The Au_{Pt} defect in BaPtCu in P-6m2, no. 187 (1 in 8) was studied in OFR2 (remark: doubtful: it includes the strain energy of another functional's geometry), where its substitution energy equals 0.05 eV.
Within MACE-MPA-0 (machine-learned potential), PdNiGe in P21/m, no. 11 is found to have a volume of 14.0 Å³/atom.
The Cu_{Ni} defect (site 2 of 3) in Co2Pt2Ni3 in R3m, no. 160 (16.7% Cu) was studied in DFT (PBEsol), where its density of states within about 0.4 eV of the Fermi level equals 1.142 states/eV per atom, its spin polarisation near the Fermi level equals -62.02 % and its largest spin moment on one atom equals 1.868 μB.
TbCo2B2 in I4/mmm, no. 139 was studied in HSE06 hybrid DFT (remark: not the ground state), where its density of states within about 0.2 eV of the Fermi level equals 0.225 states/eV per atom, its spin polarisation near the Fermi level equals 6.50 % and its largest spin moment on one atom equals 6.043 μB.
Within DFT (PBEsol), the CaFe2SiP(100) surface in I4mm, no. 107 (3.9 Å film) is found to have a theoretical band gap of 0.00 eV.
WAl5 in P6322, no. 182 was studied in r2SCAN+rVV10, where its density of states within about 0.4 eV of the Fermi level equals 0.174 states/eV per atom.
Within DFT (PBEsol), a (11-20)-cut slab of SrLaZn2Si2 (about 8 Å thick (on the ordered crystal's own axes), with Gd for the outermost La) is found to have a density of states within about 0.2 eV of the Fermi level of 0.544 states/eV per atom, a spin polarisation near the Fermi level of -1.26 % and a largest spin moment on one atom of 6.946 μB.
Within DFT (PBEsol), the Mo2Co3Si4(100) surface in Imm2, no. 44 (7.7 Å film) is found to have a density of states within about 0.2 eV of the Fermi level of 0.439 states/eV per atom.
the Bi5Sb7(010) surface in Cm, no. 8 (19.9 Å film) was studied in HSE06 hybrid DFT (remark: doubtful: it includes the strain energy of another functional's geometry), where its surface energy equals 0.50 J/m2.
Within MACE-MPA-0 (machine-learned potential), ordered In0.6Al0.2Ga0.2P0.2As0.8 in C2, no. 5 is found to have a shear modulus (Hill average) of 25.93 GPa, a Young's modulus (Hill average) of 68.07 GPa, a highest zone-centre vibration of the computed cell of 360.5 cm⁻¹, an energy of mixing from In3Al2PAs4 and In3Ga2PAs4 in the Imm2 structure of 0.990 meV/atom, a Poisson's ratio (Hill average) of 0.313 and a Vickers hardness (empirical estimate) of 3.915 GPa.
Within HSE06 hybrid DFT, the Hf5Zn3(110) surface in P4/mmm, no. 123 (6.8 Å film) (remark: doubtful: it includes the strain energy of another functional's geometry) is found to have a surface energy of 2.02 J/m2.
A 2D sheet of MoSeTe in Pnnm, no. 58 (3 layers) was studied in DFT (PBEsol), where its ionization energy equals 4.95 eV.
Within r2SCAN meta-GGA, the Al_{Nb}^× defect in AlNbO4 in F-43m, no. 216 (24-atom cell) is found to have a mean outward shift of the defect site's first shell of neighbours of -0.085 Å and a largest shift of a host atom of 0.085 Å.
Within HSE06 hybrid DFT, the Sc5Bi4Te(110) surface in I4/m, no. 87 (13.2 Å film) is found to have a density of states within about 0.2 eV of the Fermi level of 0.247 states/eV per atom.
Within r2SCAN meta-GGA, the Rb_{i}^× defect in ordered Rb1.5Na0.5RuO4 in P-3m1, no. 164 (28-atom cell) is found to have a net spin moment of the cell of 7 μB and a largest spin moment on one atom of 0.893 μB.
Within DFT-LDA, a neutral Mo vacancy in RbLaMo2O8 in P4/nnc (24-atom cell) (remark: doubtful) is found to have a theoretical widest gap near the Fermi level of 2.169 eV.